[r2SCAN+rVV10] amorphous SiO2 with 4.1 OH/nm², band of the Si-O stretch of O bonded to Hf and Si (mixed with the symmetric Hf-O stretch of O bonded to Hf and Si; motion of the slab's own bonds; the higher in wavenumber of 2 such; one mode per cell) at the reacting site after the step (O)2HfCl2* + H2O → (O)2HfCl(OH)* + HCl (earlier: HfCl4 binds at O-H and loses Cl as HCl, then the grafted group loses Cl as HCl to another O-H), 1.5 nm² cell (remark: such values missed their lab check in r2SCAN+rVV10; one small patch, and a learned potential made the glass; the product may have lower forms): harmonic wavenumber = 1127 cm⁻¹, ν̃_harm with H replaced by ²H = 1126 cm⁻¹